At the hybrid DFT (HSE06) level, Sr₂HfSe₄ (space group I4/mmm) shows a calculated lowest direct bandgap of 1.243 eV.